Crystal	Space group	Method	Result
BCa3N3	P4/mmm, No. 123	r2SCAN+rVV10	density 2.85 g/cm³; energy above competing phases -61 meV/atom; cohesive energy 5.22 eV/atom
SrPt2B	P6222	r2SCAN, from the optical spectrum	plasma energy of the free electrons 2.90 eV
CuInMg2S4	Pmn2_1, No. 31	DFT-HSE06	calculated least direct gap 2.50 eV; density 3.33 g/cm³; energy above competing phases 16 meV/atom
AsAuS	Pca2_1, No. 29	DFT-HSE06	calculated band gap 0.92 eV